{"compound": "4H-carborundum", "system": "Ti_{Si}-O_{i} complex, 4H, k site of the Si sublattice, charge state +1 with S = 1/2, near-Cs symmetry", "method": "r²SCAN on HSE06 geometries", "spin population summed over all C atoms [electrons]": 0.75, "spin population summed over all O atoms [electrons]": 0.07, "spin population summed over all Si atoms [electrons]": 0.05, "spin population summed over all Ti atoms [electrons]": 0.13}
{"compound": "C", "space_group": "Fd-3m", "system": "Hg on C's site, charge 0, spin 1, about C2v symmetry", "method": "HSE06 hybrid DFT", "spin population summed over all C atoms [electrons]": 1.72, "spin population summed over all Hg atoms [electrons]": 0.28}